Computed values

We ran DFT (r2SCAN) on YHfN2 [#166] and found that its formation energy per atom is -2.0 eV atom⁻¹.